First-principles data

Ti(OiPr)4 adsorbed on bare MgO(100), molecularly adsorbed at 0.57 per nm² by r²SCAN+rVV10 => shortest bond from adsorbate O to surface Mg 2.19 Å, shortest bond from adsorbate Ti to surface O 1.83 Å, largest change in Ti-O bond length on adsorption 0.126 Å, largest change in C-O bond length on adsorption 0.014 Å
W in Im-3m, Fe on W's site at the coherent twin boundary on (112) by RPBE on r²SCAN geometries (remark: not checked against measurements) => segregation energy (on the site nearest the fault plane, negative if bound) 0.079 eV, segregation energy (on the lowest site near the fault, negative if bound) -0.309 eV
reaction AlH3(N(CH3)3)* → AlH3* + N(CH3)3* on Al-terminated Al3Ti(110) precovered with 6.4 I per nm², lateral cell area: 1.4 nm² by r²SCAN+rVV10//rev-vdW-DF2 (remark: the same calculation in rev-vdW-DF2 missed its lab check on clean surfaces' barriers; the layer has a lower arrangement that the search missed; only an estimate, as no saddle converged; it binds differently on the clean surface) => energy of the transition state less that on the clean surface, both relative to the gas 0.66 eV
α-cristobalite SiO₂(101) surface with 4.9 single silanol groups per nm², band of the bend of OH bonded to In (mixed with the torsion of OH bonded to Si; the higher in wavenumber of 2 such; one mode per cell) at the reacting site after the step In-O-H* + HfCl4 → In-O-HfCl3* + HCl (earlier: InMe3 binds at O-H and loses Me as CH4, then H2O replaces the grafted group's Me with OH, releasing CH4 (twice)), A_cell = 1.6 nm² by GGA-PBEsol (remark: such values missed their lab check in r2SCAN+rVV10; another conformer than in r2SCAN+rVV10; the product may have lower forms) => harmonic wavenumber 966 cm-1
CuCl₂(001) surface, reaction Cu* + 2 Cl* + H(Me2amd)(g) → Cu vacancy + CuCl(Me2amd)(g) + HCl(g) (Me2amd = N,N'-dimethylacetamidinate) at a top Cu atom (originally bonded to 4 Cl), A = 1.67 nm² per surface cell by r²SCAN+rVV10 (remark: this method missed its lab check on which materials etch; a lower magnetic state may exist) => overall reaction energy per atom removed 3.49 eV
cubic diamond (carbon), NV center, -1 charge state, C_3v configuration by r²SCAN => mean distance from N to 3 C neighbours (for the defect's N) 1.474 Å, net spin moment 2 μB
threefold-coordinated N with a dangling bond (bonded to two Ga and one Al) near Si₃N₄/Al₀.₂₅Ga₀.₇₅N interfaces on polar Al₀.₂₅Ga₀.₇₅N faces, 0.9 Å into the Al0.25Ga0.75N from interface 2, the N face, (000-1), of Al0.25Ga0.75N against Si3N4, total charge +1, reaction: N-H + H on an anion → bare N + H2 by HSE (remark: one path at one site in one model; a lower spin state wasn't relaxed; not checked against measurements) => energy of the transition state relative to the neutral dangling bond alone, H2 in the gas and a hole at the valence edge of Al0.25Ga0.75N -0.23 eV
Si(100)-(2×1), with one H on each dimer atom, band of the Si-H stretch of SiH bonded to three Si (5 modes per cell) at the reacting site before the step Si-H* + MoOCl4 → Si-MoOCl3* + HCl, 1.2 nm² cell by r²SCAN+rVV10 => mean length of the stretching bonds 1.493 Å, Cartesian force constant between the bond's two atoms (along the bond) 16.1 eV/Å²
fluorine interstitial close to the amorphous Al₂O₃/amorphous InGaZnO₄ interface, 6.3 Å into amorphous InGaZnO₄ from interface 2, bonded to 2 In at charge +1 and to 2 In + 1 Zn at charge -1 by HSE (remark: one site in one model; includes a wider rearrangement of the stack; involves a charge at which the stack's own anions bond to each other; the defect moves or rebonds away from this site; not converged with the cell's size; its depth differs with its charge; this method missed its lab check; includes rebonding) => mass-weighted displacement ΔQ between the charge states (+1/-1) 27.2 amu^½ Å
gas-phase reaction ScHCl₂ + H₂ → ScH₂Cl + HCl by ωB97X-D3(BJ) => Sc-Cl distance (reacting bond in the first reactant) 2.28 Å, Sc-Cl Mayer bond order (reacting bond in the first reactant) 1.05, Hirshfeld charge on the Sc in the first reactant 0.71 e, H-H distance (reacting bond in the second reactant) 0.76 Å, H-H Mayer bond order (reacting bond in the second reactant) 1.00
2H-aluminum nitride, hafnium substitutional on aluminum paired with a calcium substitutional on aluminum, charge +1, spin 1/2, about C1 symmetry, nucleus: Al with 4 N at 1.85 to 1.90 Å, 1.9 Å from the atom with the most spin, the higher in isotropic coupling's size of 2 such by PBEsol on HSE06 geometries => quadrupole coupling eQVzz/h of ²⁷Al 5.13 MHz, net spin on the atom (in its Voronoi cell) -0.002 electrons
(-111)-oriented monoclinic HfO₂ with a hydroxylated surface holding 2.3 terminal OH, 2.3 bridged OH and 2.3 H₂O per square nanometre, N atom (bonded to 2 C and Hf, and to Hf of the surface) of intact adsorbed Hf(NEtMe)4, adsorption density 0.76 nm⁻² by r²SCAN ΔSCF on r²SCAN+rVV10 geometries (remark: its lab check passed, but had no case like this; at best metastable, as a reacted form is lower; a bond of the surface opens) => core-level N 1s binding energy (from the vacuum level of the adsorbate-free surface, calibrated to one measured line) 402.71 eV
α-quartz GeO2 in P3121, Al on Ge's site next to a vacancy of O, charge 0, spin 1/2, about C1 symmetry, nucleus: O with 2 Ge at 1.74 to 1.75 Å, 3.32 Å from the atom with the most spin by HSE => net p spin on the atom (in its PAW sphere) 0.003 electrons
β-Si₃N₄ (0001) surface holding 6.0 F atoms and 6.0 NH species per nm², surface N atom (bonded to H and Si, and to O of the adsorbate; 1.2 Å below the adsorbate-free surface's top heavy atom) beside adsorbed atomic O, adsorption density 0.67 nm⁻² by r²SCAN on r²SCAN+rVV10 geometries (remark: a bond of the surface opens) => Bader charge of N (ground state) -1.05 e, Bader charge of N (with the core hole, counting its charge) -0.95 e
amorphous In-Ga-Zn-O (In:Ga:Zn = 2:1:2), O atom (neighbours Zn at 2.00 Å (which has 4 O), Zn at 2.08 Å (6 O), In at 2.11 Å (5 O), In at 2.16 Å (5 O); 2.46 Å from the defect) at an O vacancy (charge +2; the missing O was bonded to 2 In and 1 Zn; nearest metals In at 2.3 Å, Zn at 2.6 Å, Zn at 2.8 Å, In at 2.9 Å and Zn at 3.2 Å) by r²SCAN (remark: not checked against measurements; a learned potential made the glass; without the cell's charged background, about 0.2 eV higher per unit of positive charge; with the core hole its sign may differ) => initial-state O 1s binding-energy shift (relative to its element's mean in the defect-free film) 0.38 eV, initial-state O 1s binding-energy shift (relative to the same atom without the defect) 0.54 eV
H loss from CHOH* to give COH* and H* on the Si-terminated (210) facet of HfSi (axis convention b < c < a) by harmonic transition-state theory on r²SCAN+rVV10//rev-vdW-DF2 (remark: the same calculation in rev-vdW-DF2 missed its lab check on barriers) => log10 of the forward rate constant in s⁻¹ (200 °C) 1.1, log10 of the forward rate constant in s⁻¹ (300 °C) 3.2, log10 of the forward rate constant in s⁻¹ (400 °C) 4.7, log10 of the backward rate constant in s⁻¹ (300 °C, per site at unit coverages) 6.8
GaAs in F-43m, Au on Ga's site at the Ga core of the perfect 60° dislocation, Burgers vector 1/2⟨110⟩, line along ⟨110⟩, glide plane (111), core structure: glide set, with a 5/7 ring and a single period, one defect per 16.0 Å of line by r²SCAN (remark: not checked against measurements; includes the potential of a charged line, which depends on the cell) => transition level above the bulk valence band (0/-2, at the core) 0.36 eV
ordered Mg₀.₅Zn₀.₅O in Pmc2₁, #26, rhodium substitutional on magnesium, alloy with ordered site occupancies by r²SCAN => Bader charge of the Rh atom (defect charge +3) 1.69 e, Bader charge of the Rh atom (defect charge +2) 1.49 e, Bader charge of the Rh atom (defect charge 0) 0.97 e
uncoated rutile-phase TiO₂(110), ordered monolayer of the phosphonic acid C11H23O3P (R-PO(OH)2 → RPO3H* + H*, R = undec-10-enyl, H* on a surface anion), Γ = 5.23 molecules nm⁻², 2/cell by rev-vdW-DF2 (remark: this kind of calculation missed its lab check; sensitive to the slab's thickness; such changes were mostly too negative; not every molecule is bonded to the surface; protons moved, so the layer isn't quite the equation's product) => change in work function on coating (the step in the vacuum level, with no band bending) -1.16 eV
bare Ta(110) surface, reaction TiCl3* → TiCl2* + Cl* (further dissociation; following TiCl4 → TiCl3* + Cl*; the grafted Ti is bonded to four Ta of the surface), lateral cell area of 1.23 nm² by rev-vdW-DF2//r²SCAN+rVV10 (remark: not checked against measurements; its electronic state is in doubt) => reaction energy -0.01 eV
one Se atom on free-standing monolayer h-BN with a four-atom hole (one N and its three neighbours) whose 6 rim atoms are replaced by O, where it lands by r²SCAN+rVV10 => net spin moment 2 μB
bixbyite indium oxide, titanium substitutional on indium paired with a magnesium substitutional on indium, charge 0, on the In site with 6 O at 2.18 Å and the In site with 6 O at 2.13 to 2.23 Å, atom: O with 1 Ti at 2.06 Å, 2 In at 2.13 to 2.20 Å and 1 Mg at 2.15 Å, 2.1 Å from the defect by r²SCAN => Bader charge of O (ground state) -1.32 e, change in the Bader charge of O (from the perfect crystal) -0.03 e
Ga-Zn-O in the amorphous phase (Ga:Zn at. ratio 1:5), Zn atom (bonded to 4 O; 3.42 Å from the defect) at an O vacancy (charge +2; the missing O was bonded to 2 Ga and 1 Zn; nearest metals Ga at 2.1 Å, Zn at 2.6 Å, Zn at 3.0 Å, Ga at 3.3 Å and Zn at 3.4 Å) by HSE06 on r²SCAN geometries (remark: such values missed their lab check; a learned potential made the glass; the sign means little, as η is near 1) => quadrupole coupling C_Q of ⁶⁷Zn -10.7 MHz
the gas-phase protolysis SiH2ClOCH3 + CH3OH → SiH2(OCH3)2 + HCl by ωB97M-V//ωB97X-D3(BJ) (remark: this method missed its lab check on activation energies; part of the path wasn't followed, so the barrier may be higher) => activation enthalpy at 298 K (from separated reactants, singlet path) 41.6 kJ/mol
amorphous In-Ga-Zn-O (In:Ga:Zn = 10:1:1), O atom (bonded to 3 In; 3.04 Å from the defect) at an O vacancy with one H 3.1 Å away (charge -1; as H on metal; the missing O was bonded to 4 In; the metals nearest to the vacant site are In at 1.7 Å, In at 1.9 Å, In at 2.2 Å, In at 3.1 Å and In at 3.7 Å) by r²SCAN (remark: not checked against measurements; a learned potential made the glass; it may ionize in a larger cell; metals trap two of the electrons, and in HSE06 such forms are almost never as stable as charge +1; without the cell's charged background, about 0.2 eV higher per unit of positive charge; with the core hole its sign may differ) => initial-state O 1s binding-energy shift (relative to its element's mean in the defect-free film) -0.61 eV, initial-state O 1s binding-energy shift (relative to the same atom without the defect) -0.07 eV
initially bare tetragonal SrTiO3(001), TiO2-ended, after replacing 9.9 O per nm² by S, reaction O(surface) + 1/2 S2(g) → S(surface) + 1/2 O2(g), A = 1.21 nm² per surface cell by RPBE//r²SCAN+rVV10 (remark: not checked against measurements; a rebuilt layer, which a real surface needn't reach) => mean reaction energy (from zero up to this coverage) 1.62 eV
product complex of the gas-phase abstraction Co(acac)2 + OH → Co(CH3C(O)CHC(CH2)O)(acac) + H2O, quintet; acac: acetylacetonate by PBE0-D3(BJ)//ωB97X-D3(BJ) (remark: not checked against measurements) => enthalpy at 298 K relative to the separated reactants -121.8 kJ/mol
SiH₃N(CH₃)₂* → SiH₂N(CH₃)₂* + H* step on Ni/Si-terminated NiSi(111) carrying 1.9 preadsorbed acetylacetonate (acac) ligands per nm², 1.54 nm² cell, acac: acetylacetonate by r²SCAN+rVV10//rev-vdW-DF2 (remark: the same calculation in rev-vdW-DF2 missed its lab check on clean surfaces' barriers; an adsorbed state may be short-lived; the saddle has no imaginary mode on a rigid slab) => activation barrier from the adsorbed reactant 0.25 eV
GaN (10-10) slab, F-capped at every top Ga and H-capped at every top N, with 2.0 HF/nm² adsorbed, removal of one surface atom as NH3(g), A = 0.99 nm² per surface cell by r²SCAN+rVV10 (remark: not checked against measurements; an upper bound) => removal energy (at the easiest site found, with any ligands taken from the surface) 2.73 eV
CH₃CH₂I on Cp-precovered Rh(111) (1.9 Cp/nm²), lateral cell area: 1.57 nm² by optB88-vdW//rev-vdW-DF2 (remark: the same calculation in rev-vdW-DF2 missed its lab check on clean surfaces; the clean surface's cell may differ in width) => change in adsorption energy from the clean surface (positive if weaker) 0.17 eV
Co interstitial in a-Zr₂Al₂O₇, charge state q = +2, arithmetic mean over cells by HSE06 on r²SCAN geometries (remark: not checked against measurements; a learned potential made the glass) => barrier to migrate 10 Å from its lowest site 2.62 eV
A-lanthanum oxide, vanadium substitutional on lanthanum, charge +1, spin 1/2, about Cs symmetry, nucleus: La with 7 O at 2.37 to 2.72 Å, 3.97 Å from the atom with the most spin, mean of 2 alike by r²SCAN on HSE06 geometries => net spin on the atom (in its Voronoi cell) 0.002 electrons